{"compound": "Mo6GaAs", "space_group": "Pm-3", "system": "+2% biaxial strain in the (001) plane", "method": "PBE", "density [g/cm³]": 9.545, "mean distance to the nearest neighbour [Å]": 2.563, "shortest distance from Mo to its first shell of neighbours [Å]": 2.447, "longest distance from Mo to its first shell of neighbours [Å]": 3.083, "strain normal to the (001) plane [%]": -1.301}